Calculated properties

At the HSE level, a near-interface Si vacancy, SiO₂ on relaxed (001) Si₀.₇₅Ge₀.₂₅ (1.2 Å into the Si0.75Ge0.25 from interface 1, at a site bonded to 1 Ge + 1 O + 2 Si) (remark: one site in one model; its rebonding leaves an atom further out short of a bond) shows a M_tot (spin) for charge state 0 of 0.00 μ_B and a closest Si···Ge approach across the vacancy at charge state 0 of 2.60 Å.

According to rev-vdW-DF2//r2SCAN+rVV10, the reaction AsH2C(CH3)3(g) → AsHC(CH3)3* + H* (dissociative adsorption) at two atoms of one trimer (bare As and bare As) on clean (2×2)-reconstructed GaAs(111)B surface (1.66 nm² cell) (remark: r2SCAN+rVV10 missed its lab check on barriers) has an activation barrier relative to the adsorbed state of 1.77 eV, a ΔETS with reactants at infinite separation as reference of 1.39 eV, a reverse barrier of 1.76 eV and an overall barrier height, largest energy difference between any state and a later, higher one of 1.77 eV.

At the HSE level, near-interfacial O_i defect in an a-Al₂O₃/a-In₃GaZn₂O₈ stack (2.5 Å into the amorphous In3GaZn2O8 from interface 2, bonded to 1 Ga + 2 In + 1 Zn at charge +1, bonded to 3 In + 1 Zn at charge -2) (remark: one site in one model; one charge is only metastable; the glass itself may hold the carrier; not converged with the cell's size; this method missed its lab check) shows a thermodynamic charge-state transition energy (0/-1) measured from the valence band top of amorphous In₃GaZn₂O₈ of 2.57 eV, a thermodynamic transition level (0/-1), energy below the conduction band minimum of amorphous In₃GaZn₂O₈ of -0.31 eV, a thermodynamic charge-state transition energy (0/-1) measured from the valence band top of amorphous Al₂O₃ of 3.06 eV and a thermodynamic transition level (0/-1), energy below the conduction band minimum of amorphous Al₂O₃ of 2.37 eV.

According to RPBE//r2SCAN+rVV10, the reaction CrCl* + F* + HCl(g) → CrCl2* + HF(g) at a top Cr atom (originally bonded to 5 F) on CrF3(01-12) at its fivefold site (1.27 nm² cell) (remark: not checked against measurements; a state may be metastable) has a reaction energy of ligand uptake of 0.41 eV.

According to HSE06 on r2SCAN geometries, the recoil ejection of F from the surface of reconstructed bare m-HfO₂ (001), with O swapped for 2 F at 5.7 nm⁻² (kick along the outward normal to the F atom, which has 1 F-Hf bond to the surface and is outermost, 1.06 nm² cell at 0 K) (remark: not checked against measurements) has an energy cost of removing a neutral fluorine atom with all atomic positions fixed of 7.10 eV.

According to r2SCAN with semicore states, an O atom (bonded to 1 In and 2 Ga at 1.85 to 2.14 Å) in amorphous oxide of In and Ga in the atomic ratio 1:1 (defect-free, quenched sample 5) (remark: such values missed their lab check; a learned potential made the glass) has a C_Q(¹⁷O) of -5.62 MHz.

According to r²SCAN, W at the coincidence interface of Ir(111) with Si-terminated 3C-SiC(111) (most stable site, one solute atom per 0.77 nm², matched at 4:3 surface cells, rotated by 30°, SiC strained by 1.9% and 1.9%) (remark: an idealized interface, with no sites tried inside the SiC) has a minimum W-Ir distance from the solute of 2.64 Å, a Bader charge on the W solute atom of 1.38 e, a local magnetic moment of the W solute from Hirshfeld analysis of 0.00 μ_B and a volume of the Voronoi polyhedron around the W solute of 14.0 Å³.

At the HSE level, the complex formed by a Fe-for-Ga substitution and a Li-for-Ga substitution in beta-Ga₂O₃ in C2/m, No. 12 (charge 0, spin 5/2, on the Ga site with 4 O at a mean 1.84 Å and the Ga site with 6 O at a mean 2.00 Å, about C1 symmetry, nucleus: O with 2 Ga at 1.85 to 1.97 Å and 1 Fe at 1.93 Å, 1.93 Å from the atom with the most spin) shows a principal component of A(¹⁷O) with the smallest absolute value of -8.77 MHz, a principal component of A(¹⁷O) with the second-largest magnitude of -9.88 MHz, a largest-magnitude principal value of the ¹⁷O hyperfine tensor of -12.6 MHz and a core spin-polarisation contribution to A_iso(¹⁷O) of 1.85 MHz.

According to RPBE on r2SCAN geometries, dissolved Ti in MoP in P-6m2 (rich limits set by the pure elements or spontaneous vacancies, ignoring other compounds) (remark: the same calculation in r2SCAN missed its lab check; this route is in doubt) has an equilibrium activation energy for diffusion by the Mo vacancy mechanism, relative to its most stable site (Mo-rich limit) of 5.90 eV and an activation energy for Mo-vacancy-mediated diffusion at equilibrium under P-rich conditions, referenced to the most stable site of 4.64 eV.

According to HSE06 ΔSCF on r2SCAN+rVV10 geometries, a surface As atom (bonded to Ga and 2 In, and to Si of the adsorbate; 0.5 Å below the adsorbate-free surface's top heavy atom) beside reacted Si2Cl6 (split into Cl5Si2 (on As) and Cl (on Ga)) on clean (110) surface of In₀.₅Ga₀.₅As (coverage 0.69 per nm²) (remark: its lab check passed, but had no case like this; the alloy is an ordered stand-in; its calibration, in a metal, may not carry over; other products may be lower) has an EB(As 3d5/2) (adsorbate-free surface E_vac = 0, calibrated to one experimental line) of 46.03 eV.

At the HISS level, an O vacancy near the interface of amorphous Y2O3 on amorphous SiO2 (5.3 Å into the amorphous Y2O3 from interface 1, at a site bonded to 3 Y, Fermi level at the VBM of amorphous Y2O3, against O2 molecules) (remark: one site in one model; a lower structure may be missing; not checked against measurements) shows an E^f (q = +2) of -2.15 eV.

At the GGA-PBEsol level, a 3-atom Nb cluster on a free monolayer of MoS2, with one top S in 16 missing (lowest form found, unreacted with the surface) (remark: the same calculation in r2SCAN+rVV10 missed its lab check; rests on an intact structure that is metastable against reacting with the surface; the program warned about an electronic state; the flat form isn't level) shows an average binding energy per atom of the supported cluster, free-atom reference (positive = bound) of 5.70 eV.